PBE0-D3(BJ)//ωB97X-D3(BJ) run on gas-phase dissociative electron attachment e⁻ + FeCpEt(CO) → FeEt(CO)⁻ + Cp (remark: not checked against measurements; the double hybrid and the other functionals disagree; a ground state's spin is unsure) finished: thermochemical threshold at 0 K = 2.04 eV
B2GP-PLYP-D3(BJ)//ωB97X-D3(BJ) run on BCl2(OH) → BCl2 + OH (gas phase) (remark: not checked against measurements) finished: bond dissociation energy at 0 K = 6.24 eV
ωB97M-V//ωB97X-D3(BJ) run on the gas-phase dissociative electron attachment e⁻ + ReOF5 → ReOF4 + F⁻ (remark: not checked against measurements) finished: thermochemical threshold at 0 K = -0.76 eV
DFT (PBEsol) run on CuSe2 [Pnnm, orthorhombic], crystal structure from r2SCAN, cell edges c, a, b in order of increasing length finished: average carrier speed at the Fermi level = 6.08 ×10⁵ m/s